Calculated properties

Formula & Symmetry & Functional & Result \\
\hline
Nb3Ru5B2 & P4/mbm & r2SCAN & states at the Fermi level 0.20 per eV per atom \\
Mg1 Pt2 Sn3 Sr2 & #8 & r2SCAN & shear modulus 33.5 GPa; Young's modulus 84.3 GPa; Poisson ratio 0.26; density 7.99 g/cm³; hydrostatic bulk modulus 55.3 GPa; universal anisotropy index 0.76 \\
C$_{12}$H$_{20}$Si$_{2}$ & #20 & r2SCAN & r2SCAN gap without the coupling 5.23 eV \\
Ca1 In2 La2 Ni4 & #12 & r2SCAN & absorption of a small sphere in water (400 to 700 nm) 18 μm²/μm³; absorption of a small sphere in water (700 to 1350 nm) 6.0 μm²/μm³ \\